Simulation summary

| Crystal | Space group | Theory | Result |
|---|---|---|---|
| TaMoTe4 | Pmn2_1 | r2SCAN+rVV10 | density 8.37 g/cm³; energy above competing phases 6 meV/atom; cohesive energy 4.42 eV/atom; states at Fermi level 0.38 per eV per atom |
| NaCu2P | P4/nmm | r2SCAN meta-GGA | density 4.14 g/cm³; energy above competing phases 13 meV/atom; cohesive energy 3.37 eV/atom |
| BaCdGe | P63/mmc | r2SCAN meta-GGA | density 5.83 g/cm³; energy above competing phases -40 meV/atom; cohesive energy 2.91 eV/atom; states at Fermi level 0.09 per eV per atom |
| Nb2NS2 | P-3m1 | DFT-LDA | density 5.79 g/cm³; states at Fermi level 0.34 per eV per atom |